| formula | theory | remark | result |
|---|---|---|---|
| single F atom adsorbed on monolayer 1T-HfS2 | transition-state theory on rev-vdW-DF2 with r²SCAN+rVV10's prefactor | the same calculation in r2SCAN+rVV10 missed its lab check on barriers | single-path hopping rate in the most favorable direction at 25 °C 0.16 s⁻¹; single-path hopping rate in the most favorable direction at 100 °C 80 s⁻¹; single-path hopping rate in the most favorable direction at 250 °C 98000 s⁻¹; single-path hopping rate in the most favorable direction at 400 °C 5e+06 s⁻¹ |
| single Cr atom adsorbed on TiN(111) with a complete O overlayer at the bulk-continuation N sites | transition-state theory on r²SCAN+rVV10 | this method missed its lab check on barriers; an idealized termination; only a scale, as the barrier is under 3 kT | single-path hopping rate in the most favorable direction at 400 °C 1.1e+11 s⁻¹ |
| a single Co adatom on Cu(111) with a quarter monolayer of C | transition-state theory on r²SCAN+rVV10 | not checked against measurements; the adatom is metastable, as it's lower once it enters or rearranges the surface; functionals disagree on its spin; the added element's arrangement is assumed | single-path hopping rate in the most favorable direction at 25 °C 9.3e-18 s⁻¹; single-path hopping rate in the most favorable direction at 100 °C 9.5e-12 s⁻¹; single-path hopping rate in the most favorable direction at 250 °C 6.8e-05 s⁻¹; single-path hopping rate in the most favorable direction at 400 °C 0.43 s⁻¹ |
| single Zn adatom on uncoated MgO(100) | transition-state theory on r²SCAN+rVV10 | this method missed its lab check on barriers; the prefactor is assumed, and may be tenfold off; only a scale, as the barrier is under 3 kT | single-path hopping rate in the most favorable direction at 25 °C 5.8e+11 s⁻¹; single-path hopping rate in the most favorable direction at 100 °C 1.2e+12 s⁻¹; single-path hopping rate in the most favorable direction at 250 °C 2.8e+12 s⁻¹; single-path hopping rate in the most favorable direction at 400 °C 4.9e+12 s⁻¹ |
| single P adatom on the Zr(0001) surface | transition-state theory on RPBE with PBEsol's prefactor | the same calculation in r2SCAN+rVV10 missed its lab check on barriers; the program warned about an electronic state; the slab's magnetism may be an artefact; only a scale, as the barrier is under 3 kT | single-path hopping rate in the most favorable direction at 400 °C 4.8e+11 s⁻¹ |
| single Zn adatom on the Ag(100) surface | transition-state theory on RPBE with r²SCAN+rVV10's prefactor | the same calculation in r2SCAN+rVV10 missed its lab check on barriers | single-path hopping rate in the most favorable direction at 25 °C 9e+08 s⁻¹; single-path hopping rate in the most favorable direction at 100 °C 5e+09 s⁻¹; single-path hopping rate in the most favorable direction at 250 °C 3.5e+10 s⁻¹; single-path hopping rate in the most favorable direction at 400 °C 1e+11 s⁻¹ |
| isolated W atom adsorbed on graphene at +3% biaxial strain | transition-state theory on rev-vdW-DF2 with r²SCAN+rVV10's prefactor | the same calculation in r2SCAN+rVV10 missed its lab check on barriers; assumes that the spin changes freely along the path; functionals disagree on its spin | single-path hopping rate in the most favorable direction at 25 °C 4.3e+07 s⁻¹; single-path hopping rate in the most favorable direction at 100 °C 3.4e+08 s⁻¹; single-path hopping rate in the most favorable direction at 250 °C 3.6e+09 s⁻¹; single-path hopping rate in the most favorable direction at 400 °C 1.3e+10 s⁻¹ |
| single Pd adatom on the Mo(100) surface | transition-state theory on r²SCAN+rVV10 with PBEsol's prefactor | this method missed its lab check on barriers; the slab's magnetism may be an artefact | single-path hopping rate in the most favorable direction at 25 °C 3.3 s⁻¹; single-path hopping rate in the most favorable direction at 100 °C 800 s⁻¹; single-path hopping rate in the most favorable direction at 250 °C 430000 s⁻¹; single-path hopping rate in the most favorable direction at 400 °C 1.4e+07 s⁻¹ |
| single Ag atom adsorbed on monolayer 1T-HfSe2 | transition-state theory on PBEsol with r²SCAN+rVV10's prefactor | the same calculation in r2SCAN+rVV10 missed its lab check on barriers | single-path hopping rate in the most favorable direction at 25 °C 7.7e+07 s⁻¹; single-path hopping rate in the most favorable direction at 100 °C 5.7e+08 s⁻¹; single-path hopping rate in the most favorable direction at 250 °C 5.6e+09 s⁻¹; single-path hopping rate in the most favorable direction at 400 °C 2e+10 s⁻¹ |
| single Mn adatom on the Pt(111) surface | transition-state theory on RPBE with r²SCAN+rVV10's prefactor | the same calculation in r2SCAN+rVV10 missed its lab check on barriers; only a scale, as the barrier is under 3 kT | single-path hopping rate in the most favorable direction at 400 °C 2.3e+11 s⁻¹ |
| single Ga adatom on uncoated InP(110) | transition-state theory on r²SCAN+rVV10 | this method missed its lab check on barriers; only a scale, as the barrier is under 3 kT | single-path hopping rate in the most favorable direction at 400 °C 1e+11 s⁻¹ |
| single Ag adatom on bare CoSi2(111), ending in a Si-Co-Si trilayer | transition-state theory on rev-vdW-DF2 with r²SCAN+rVV10's prefactor | the same calculation in r2SCAN+rVV10 missed its lab check on barriers | single-path hopping rate in the most favorable direction at 25 °C 810000 s⁻¹; single-path hopping rate in the most favorable direction at 100 °C 1.8e+07 s⁻¹; single-path hopping rate in the most favorable direction at 250 °C 6e+08 s⁻¹; single-path hopping rate in the most favorable direction at 400 °C 4.2e+09 s⁻¹ |